- tetragonal YGaOSe2 in P4/nmm: PBEsol electron band mass 0.71 m_e